DFT results

[PBEsol+D3] CdZnSe2 (cadmium zinc selenide) (P3m1): elastic constant C13 = 48.44 GPa, elastic constant C33 = 109.3 GPa, elastic constant C44 = 14.03 GPa, ν (Hill average) = 0.379, isotropic aggregate VP = 3.909 km/s, speed of sound (shear waves, polycrystal) = 1.726 km/s
[LDA] NbTaGe2 (niobium tantalum germanide) (P4/mmm): elastic constant C13 = 46.43 GPa, elastic constant C33 = 401.9 GPa, elastic constant C44 = 27.98 GPa, ν (Hill average) = 0.327, isotropic aggregate VP = 5.022 km/s, speed of sound (shear waves, polycrystal) = 2.549 km/s
[r2SCAN] ZrMoC2 (P4/mmm): elastic constant C13 = 120.0 GPa, elastic constant C33 = 619.0 GPa, elastic constant C44 = 171.3 GPa, ν (Hill average) = 0.227, isotropic aggregate VP = 8.350 km/s, speed of sound (shear waves, polycrystal) = 4.961 km/s
[PBEsol] InScN2 (indium scandium nitride) (P-4m2): elastic constant C13 = 122.9 GPa, elastic constant C33 = 166.1 GPa, elastic constant C44 = 60.87 GPa
[PBE] In2AlP3 (indium aluminum phosphide) (I-4m2), same cell size and shape as In2AlAs3: elastic constant C13 = 21.14 GPa, elastic constant C33 = 68.43 GPa, elastic constant C44 = 39.32 GPa
[GFN1-xTB (tight binding)] SnSi4C5 (R3m): elastic constant C13 = 81.37 GPa, elastic constant C33 = 421.1 GPa, elastic constant C44 = 93.31 GPa, ν (Hill average) = 0.246, Vickers hardness HV from an empirical formula = 18.44 GPa, isotropic aggregate VP = 9.343 km/s
[LDA] BaLi2Se2 (barium lithium selenide) (I4/mmm): elastic constant C13 = 26.78 GPa, elastic constant C33 = 75.28 GPa, elastic constant C44 = 25.07 GPa, ν (Hill average) = 0.243, isotropic aggregate VP = 4.163 km/s, speed of sound (shear waves, polycrystal) = 2.426 km/s
[PBEsol] intermetallic Au2Mg (I4/mmm): elastic constant C13 = 109.2 GPa, elastic constant C33 = 175.9 GPa, elastic constant C44 = 52.35 GPa, ν (Hill average) = 0.417
[PBEsol] TaNbC2 (tantalum niobium carbide) (P4/mmm): elastic constant C13 = 151.1 GPa, elastic constant C33 = 704.5 GPa, elastic constant C44 = 170.7 GPa, ν (Hill average) = 0.241, isotropic aggregate VP = 7.375 km/s, speed of sound (shear waves, polycrystal) = 4.310 km/s
[PBEsol] intermetallic Zr2PdNi (P4/mmm): elastic constant C13 = 152.2 GPa, elastic constant C33 = 165.1 GPa, elastic constant C44 = 22.49 GPa, ν (Hill average) = 0.457
[PBEsol] In2AlP2As (P3m1): elastic constant C13 = 38.43 GPa, elastic constant C33 = 130.3 GPa, elastic constant C44 = 28.65 GPa, ν (Hill average) = 0.290, Vickers hardness HV from an empirical formula = 5.019 GPa, isotropic aggregate VP = 5.029 km/s
[r2SCAN] Be3CdS3Se (R3m): elastic constant C13 = 40.64 GPa, elastic constant C33 = 192.9 GPa, elastic constant C44 = 33.13 GPa, ν (Hill average) = 0.270, isotropic aggregate VP = 5.992 km/s, speed of sound (shear waves, polycrystal) = 3.362 km/s
[PBE] TaNbN2 (tantalum niobium nitride) (P4/mmm): elastic constant C13 = 147.8 GPa, elastic constant C33 = 663.2 GPa, elastic constant C44 = 68.05 GPa, ν (Hill average) = 0.332, isotropic aggregate VP = 6.439 km/s, speed of sound (shear waves, polycrystal) = 3.232 km/s
[revPBE+D3(BJ)] Cd3Zn2S4Se (R3m): elastic constant C13 = 45.70 GPa, elastic constant C33 = 112.8 GPa, elastic constant C44 = 13.63 GPa, ν (Hill average) = 0.372, isotropic aggregate VP = 4.210 km/s, speed of sound (shear waves, polycrystal) = 1.901 km/s
[PBEsol] AuAl (R-3m): elastic constant C13 = 120.9 GPa, elastic constant C33 = 242.9 GPa, elastic constant C44 = 53.94 GPa, ν (Hill average) = 0.413
[PBEsol] Co2SeS (P-6m2): elastic constant C13 = 133.3 GPa, elastic constant C33 = 256.2 GPa, elastic constant C44 = 16.33 GPa, ν (Hill average) = 0.405, isotropic aggregate VP = 5.405 km/s, speed of sound (shear waves, polycrystal) = 2.158 km/s
[optB88-vdW] MoSi2-type Zr2Pd (I4/mmm): elastic constant C13 = 106.6 GPa, elastic constant C33 = 152.1 GPa, elastic constant C44 = 62.17 GPa, ν (Hill average) = 0.335, isotropic aggregate VP = 4.926 km/s, speed of sound (shear waves, polycrystal) = 2.454 km/s
[PBEsol] PtAl2 (platinum dialuminide) (I4/mmm): elastic constant C13 = 91.65 GPa, elastic constant C33 = 364.2 GPa, elastic constant C44 = 100.1 GPa, ν (Hill average) = 0.369
[r2SCAN] In2GaAlS6 (indium gallium aluminum sulfide) (P-6m2): elastic constant C13 = 49.37 GPa, elastic constant C33 = 154.5 GPa, elastic constant C44 = 44.47 GPa, ν (Hill average) = 0.324, isotropic aggregate VP = 5.633 km/s, speed of sound (shear waves, polycrystal) = 2.873 km/s
[PBE+D3(BJ)] In2SeS (P63mc): elastic constant C13 = 12.92 GPa, elastic constant C33 = 37.06 GPa, elastic constant C44 = 8.76 GPa
[PBEsol] ZrVCN (P4/mmm) (remark: doubtful): elastic constant C13 = 114.6 GPa, elastic constant C33 = 675.2 GPa, elastic constant C44 = 163.6 GPa, ν (Hill average) = 0.231, isotropic aggregate VP = 8.732 km/s, speed of sound (shear waves, polycrystal) = 5.165 km/s
[PBEsol] Mg6S4SeTe (P3m1): elastic constant C13 = 35.33 GPa, elastic constant C33 = 79.20 GPa, elastic constant C44 = 13.09 GPa, ν (Hill average) = 0.358, isotropic aggregate VP = 5.169 km/s, speed of sound (shear waves, polycrystal) = 2.430 km/s
[PBEsol] GaAlB2N4 (P3m1): elastic constant C13 = 110.6 GPa, elastic constant C33 = 667.1 GPa, elastic constant C44 = 122.0 GPa, ν (Hill average) = 0.264, Vickers hardness HV from an empirical formula = 21.11 GPa, isotropic aggregate VP = 10.04 km/s
[PBE] GaBP2 (P-4m2): elastic constant C13 = 65.24 GPa, elastic constant C33 = 213.8 GPa, elastic constant C44 = 89.50 GPa, ν (Hill average) = 0.207, Vickers hardness HV from an empirical formula = 12.04 GPa, isotropic aggregate VP = 7.618 km/s